DFT results

K3Fe2Cl7F2 in Cm by r²SCAN+U+rVV10 => atomic volume 22.3 Å^3/atom